Calculated properties

## H$_{2}$SeO$_{4}$ [P2$_{1}$2$_{1}$2$_{1}$, #19], +1% uniaxial strain along [010]
r2SCAN+D3(BJ) results
remark: doubtful
hole mass (harmonic mean over directions): 4.422 m_e

## ScZnInO$_{4}$ [R3m, #160]
SevenNet-l3i5+D3(BJ) (machine-learned potential) results
volume: 13 Å³/atom